Calculated properties

Pt3Th3Sb4 in I-43d, #220 by r2SCAN+rVV10 → magnetization M 0.00 μ_B/atom
β′-MoO3 in P21/c, #14 by r2SCAN+U → mass density 4.47 g cm⁻³ [experiment: MoO3 (molybdite, Pnma): density 4.709 g/cm³ (X-ray density)]
In2Cd2Sr in I4/mmm, #139 by r²SCAN → formation enthalpy -0.38 eV per atom
Rb4(O2)3 in Fdd2 by r²SCAN → mass density 3.64 g cm⁻³, energy relative to the most stable decomposition products -4 meV/atom, cohesive energy 3.02 eV per atom, D(EF) 0.44 per eV per atom [experiment: Rb4(O2)3 (I-43d): density 3.53 g/cm³ (273 K)]
Ho3ScS6 in R3 by r2SCAN+rVV10 → mass density 5.13 g cm⁻³
CrV2LiH6 in C2/m, #12, non-spin-polarized by r²SCAN → mass density 4.10 g cm⁻³, cohesive energy 2.94 eV per atom, D(EF) 0.507 per eV per atom
CdCs2Se2 in Ibam, #72 by r2SCAN+rVV10 → magnetization M 0.00 μ_B/atom
titanite-type CaSi2O5 in C2/c by HSE06 → theoretical band gap 6.94 eV
Nb3SrO6 in P63/mcm, #193 by r²SCAN → formation enthalpy -2.87 eV per atom
TiFe3O6 in P-1, #2 by r2SCAN+U → highest magnetic moment on any atom 3.87 Bohr magnetons, magnetization 0.45 T, energetic preference for ferromagnetism over the lowest-lying alternative ordering -116 meV per magnetic atom
TlKO in C2/m, #12 by r2SCAN+rVV10 → mass density 6.33 g cm⁻³, energy relative to the most stable decomposition products -108 meV/atom, cohesive energy 3.17 eV per atom
CdCs2IBr3 in Cc, #9 by r2SCAN+rVV10 → mass density 4.19 g cm⁻³, energy relative to the most stable decomposition products 35 meV/atom, cohesive energy 2.81 eV per atom
RbSb2F7 in C2/m, #12 by r²SCAN → magnetization M 0.00 μ_B/atom
MoTiCN in R3m, #160 by r²SCAN → formation enthalpy -0.83 eV per atom
MoV4C5 in P-6m2, #187 by PBE → volume 9.4 Å^3/atom
PdCs2H4 in P42/mnm, #136 by r²SCAN → magnetization M 0.00 μ_B/atom
Li9Sr2Ga8 in R-3m by r²SCAN → formation enthalpy -0.31 eV per atom
Cu4Os2Ti3 in I4/mmm, #139 by PBE → volume 13.8 Å^3/atom
Al2NbTi3 in P-3m1, #164 by r²SCAN → shear modulus of elasticity 68 GPa, Young's modulus E 175 GPa
CeNa2Cl6 in R-3, #148 by r2SCAN+rVV10 → mass density 2.70 g cm⁻³, energy relative to the most stable decomposition products 13 meV/atom, cohesive energy 3.83 eV per atom
Li4O3 in R-3m, #166 by r²SCAN → formation enthalpy -1.66 eV per atom
FeRbO2 in Pna21, #33 by r2SCAN+U → formation enthalpy -1.78 eV per atom
Sn2Ca3Li in Pmc21, #26 by PBE → volume 29.1 Å^3/atom
TaFr2OF5 in Cmc21, #36 by r2SCAN+rVV10 → formation enthalpy -3.34 eV per atom